Computed values

formula; space group; theory; atomic volume [Å³/atom]
Ag1 B2 H8 Li1; #156; PET-MAD-S 1.6 (machine-learned potential); 10
half-Heusler LuNiBi; #216; PET-OMat-S+D3(BJ) (machine-learned potential); 21